Calculations on MoO2Cl2 on TiN(111) capped by 1 ML F in the N lattice sites of the next layer (adsorbed without dissociation, 1.08/nm²) with r2SCAN+rVV10 (remark: partly dissociated, with a bond stretched by over 18%; an idealized termination; at best metastable, as a reacted form is lower in r2SCAN+rVV10; a bond of the surface opens) yield a d_min(O_ads-Ti_surf) of 1.97 Å, a d_min(Mo_ads-F_surf) of 2.10 Å, a largest change in Mo–O bond distance upon adsorption of 0.329 Å and a largest change in Mo–Cl bond distance upon adsorption of 0.035 Å.